{"compound": "In3B2As4Sb", "space_group": "R3m", "system": "on the lattice of Ga3B2As4Sb", "method": "EV93", "density of states within about 0.2 eV of the Fermi level [states/eV per atom]": 0.087}
{"compound": "SrMgLa2", "space_group": "Fm-3m", "method": "HSE", "lowest optical phonon at the zone centre (negative if imaginary) [cm⁻¹]": 90.72}